[PET-OMat-S (machine-learned potential)] Pt7Co (space group Fm-3m, #225): bulk modulus B = 222 GPa